DFT results

compound  space group  case  method  remark  result
added carbon atom in amorphous Ru37Ta37N26  -  averaged over structural models, ZPE neglected  PBEsol on rescaled r2SCAN geometries  not checked against measurements; an unconverged hop may be higher; a cell of the glass isn't fully settled; the settled glass's own saddles weren't calculated, which makes the barrier unsure; for H in metallic glasses such barriers are mostly above the measured ones; a learned potential made the glass  permeation activation energy per atom relative to diamond 1.61 eV; activation energy for diffusion 2.06 eV
substitutional nitrogen (N_O) near the interface in an amorphous HfO2-on-InGa3Zn2O8 stack, both layers amorphous  -  d = 0.6 Å from interface 1 into a-InGa3Zn2O8, first shell 1 Ga / 1 Hf / 1 Zn  r²SCAN  one site in one model; the glass itself may hold the carrier; includes a wider rearrangement of the stack; not converged with the cell's size; the same calculation in HSE06 missed its lab check  ε(+3/+2) − E_VBM, a-InGa3Zn2O8 1.37 eV
reaction Rh(EtCp)(CO)2* → Rh(cyclo[C(CHCH3)CHCHCHCH])(CO)2* + H* on Rh(111) precovered with 1.3 (EtCp) per nm²  -  supercell area of 1.57 nm²  optB88-vdW//rev-vdW-DF2  the same calculation in rev-vdW-DF2 missed its lab check on clean surfaces' barriers  ETS − EIS, with the adsorbed reactant as initial state 0.66 eV; transition-state energy relative to the gas-phase reactant -2.90 eV
amorphous Ga-Zn mixed oxide with a molar Ga-to-Zn ratio of 1:1  -  Ga atom (bonded to 4 O at 1.81 to 1.95 Å) (the higher in coupling of 2 such), pristine, quenched model 5  r²SCAN  such values missed their lab check; a learned potential made the glass  NQCC C_Q for Ga-71 25.8 MHz; electric field gradient asymmetry parameter 0.24
RhSi  Pnma, No. 62  Pt diffusing by the vacancy mechanism, at a Rh lattice site with a paired Rh vacancy, cell axes ordered b < a < c  r²SCAN  not checked against measurements; activation energies built on it missed their lab check  migration energy along [010] 3.06 eV; upper estimate of the hopping barrier for two-dimensional migration within the (001) plane 3.09 eV; Em (3D), upper bound 3.51 eV; highest saddle-point energy for solute jumps, relative to the most stable solute–vacancy pair 3.06 eV
cleavage of iodine from surface-bound SiFI2, with SiFI and I both staying adsorbed, on Mo5Si3(110) terminated by silicon  -  -  harmonic transition-state theory on rev-vdW-DF2  this method missed its lab check on barriers; further bonds break past the saddle  log10(k1/s⁻¹), forward step, T = 200 °C 11.9; log10(k1/s⁻¹), forward step, T = 300 °C 12.0; log10(k1/s⁻¹), forward step, T = 400 °C 12.1; log10 kb (s⁻¹ per site, unit coverages) at 300 °C 4.0
Ru(0001), with a quarter layer of O in hcp hollows (2×2)  -  band of the symmetric Ru-O stretch of O bonded to three Ru and Ti (the lower in wavenumber of 2 such; one mode per cell) at the reacting site after the step TiCl4 → TiCl3* + Cl*, 1.0 nm² surface cell  rev-vdW-DF2  not checked against measurements; the product may have lower forms  out-of-plane IR intensity per cell 1.5 km/mol
4H-RbNbO3  -  fully relaxed  HSE06 on r2SCAN+rVV10 geometries  not checked against measurements; the perovskite cell is probably only metastable; the 4H hexagonal cell's phonons weren't tested  E − E_perovskite 76.6 meV per formula unit
Ti  P63/mmc  free-standing 0.51 nm thick (10-10) film, 4 atomic layers, both faces Ti-terminated and cut 0.85 Å above the next layer, 300 K, current along [1-210]  PBEsol on rescaled r2SCAN geometries  not checked against measurements; a lower magnetic state may have been missed; functionals differ widely on its moments  ballistic Landauer conductance per width 7.43 G₀/nm; specific ballistic conductance Gb/A 1.15 ×10¹⁵ S/m²; ballistic conductance per area normalized to the bulk value 1.76; bulk-normalized conductivity (CRTA, same τ as bulk) 1.54; relative contribution of the majority spin channel to the total ballistic conductance 63 %
substitutional bismuth on an molybdenum site in a-Mo2C  -  site-averaged  PBEsol on r2SCAN geometries  not checked against measurements; a learned potential made the glass; some hops differ from the host atom's; sites were chosen for an easy hop of the host's atom  binding energy of the solute–V_Mo pair at neighbouring sites (positive = bound) 1.00 eV
c-In2O3  -  Sb substitutional on In, charge +2, on the In site with 6 O at 2.18 Å, atom: In with 6 O at 2.10 to 2.33 Å, 3.4 Å from the defect  r²SCAN  -  In Bader charge q (ground state) 1.93 e; Δq_Bader(In) relative to the pristine bulk 0.00 e
Pt2Al3  P-3m1, No. 164  unsupported (0001) film with a thickness of 2.08 nm, made, 20 atomic layers thick, Al surface and Pt subsurface layers on each side, 0.97 Å apart before relaxation  RPBE on rescaled r2SCAN geometries  not checked against measurements  energy per atom relative to the bulk crystal at 0 K 0.131 eV atom⁻¹; effective surface energy γ_eff at 0 K (excess energy per nominal area) 1.33 J/m2
one O atom interacting with a free-standing 1H-MoS2 monolayer containing one V_S on its top face  -  where it ends up when dropped from above  r2SCAN+rVV10  -  height h relative to the sheet's mid-plane (positive above) 1.04 Å; partial charge on O (Bader) -1.04 e; site-projected magnetic moment of O inside its PAW sphere 0.00 μ_B; smallest separation between the guest oxygen and any molybdenum atom of the host sheet 2.07 Å; greatest distance by which a membrane atom is displaced 0.07 Å; magnetic moment from the integrated net spin density 0.00 μ_B
c-Si  -  complex of Zn on a lattice site and Zn on a lattice site, M_tot = 2 μ_B at q = 0, M_tot = 1 μ_B at q = -1  HSE06  the spin is unsure; such barriers missed their lab check, and real ones can be far lower  Eb (Marcus), hole capture, q = -1 0.27 eV
clean Ir(111)  -  ordered monolayer of the phosphonic acid C11H25O3P (R-PO(OH)2 → RPO3H* + ½ H2, R = undecyl), grafting density 4.49 molecules/nm², 2 per simulation cell  rev-vdW-DF2  not checked against measurements  work function Φ of the uncoated substrate 5.78 eV
interstitial O near the a-HfO2/a-InGaZn4O7 interface  -  0.5 Å deep in the amorphous InGaZn4O7 measured from interface #1, number of bonds: 2 to O for charge +2 e, 2 to Hf and 1 to Zn for charge -2 e  HSE06  one site in one model; the defect moves or rebonds away from this site; its depth differs with its charge; this method missed its lab check  effective correlation energy U_eff at charge state +1 -1.23 eV; effective correlation energy U_eff at charge state 0 1.79 eV
LaF3(0001)  -  ligand transfer F* + SiF2Cl2 → Cl* + SiF3Cl, which hands Cl to a top La atom (originally bonded to 9 F), 1.33 nm² supercell  HSE06-D3(BJ)//r2SCAN+rVV10  not checked against measurements  reactant adsorption energy before reaction (negative means binding) -0.93 eV
atomic H adsorbed on Ni/Si-terminated NiSi(111) precovered with 1.7 CH2CHCH2 per nm²  -  supercell area of 1.16 nm²  optB88-vdW//rev-vdW-DF2  the same calculation in rev-vdW-DF2 missed its lab check on clean surfaces  reaction energy of formation from gaseous H2 -0.61 eV; shift in adsorption energy vs. the clean surface (positive if weaker) 0.01 eV
monoclinic HfO2  P21/c  Al on Hf's site next to Ta on Hf's site, in its lowest form at each charge  DD-r2SCAN  not checked against measurements  relaxation volume (charge state -1, electron reservoir at the VBM) -4.3 Å³; Ω_rel for q = -1 with EF at the conduction-band minimum -5.5 Å³
pristine monoclinic ZrO2(-111)  -  intact adsorbed AsH3, θ = 0.75 nm⁻²  r2SCAN on r2SCAN+rVV10 geometries  -  adsorbate-induced vacuum level shift relative to the adsorbate-free surface -0.36 eV
zinc-blende SiC  -  complex of a B substitutional on Si and a N substitutional on C, 3C polytype, charge 0, C3v symmetry, atom: the defect's N, with 3 Si as neighbours  r²SCAN  -  largest principal self-force constant with all other atoms frozen 25.8 eV/Å²; middle eigenvalue of the on-site force-constant matrix with all other atoms held fixed 25.6 eV/Å²; minimum principal value of the onsite force-constant tensor Φii (all other atoms clamped) 10.8 eV/Å²
sapphire (Al2O3)  -  complex of a Si substitutional on Al and a H interstitial defect, total magnetization (μB): 1 for q = +1, 0 for q = 0, metastable minimum for q = +1  r²SCAN  one charge is never the lowest (negative U); such energies were too low in their lab check  vertical transition energy for radiative electron capture, initial charge state +1 1.11 eV; vertical optical transition energy for electron ionization at q = 0 5.88 eV; vertical emission energy for recombination of a valence band hole with the defect in charge state 0 1.27 eV; vertical photoionization energy for hole emission from charge state +1 6.04 eV
Si4O5N2 glass  -  reaction Si-O + HBr → Si-Br + H-O of one molecule with one Si-O bond, single site chosen for a low-energy TS and product: bond length 1.64 Å, Si under attack bound to 3 O and 1 N, departing O bound to 2 Si with a bond angle of 94°  transition-state theory on r2SCAN+rVV10  not checked against measurements; a learned potential made the glass; may be several orders of magnitude too high; rough, as the saddle's unstable mode wasn't resolved; no tunnelling or back reaction  common logarithm of the rate constant in s⁻¹ at T = 25 °C, given a molecule neighboring the bond 5.2; log₁₀ of the pseudo-first-order rate constant per bond in s⁻¹, in equilibrium with gas at 1 bar and 25 °C 4.5
single W adatom on Pt(111) with both in-plane lattice constants reduced by 3%  -  -  transition-state theory on RPBE  not checked against measurements; the prefactor is assumed, and may be tenfold off  per-path rate constant for adatom exchange with a surface atom at 25 °C 39 s⁻¹; per-path rate constant for adatom exchange with a surface atom at 100 °C 8600 s⁻¹; per-path rate constant for adatom exchange with a surface atom at 250 °C 4.5e+06 s⁻¹; per-path rate constant for adatom exchange with a surface atom at 400 °C 1.5e+08 s⁻¹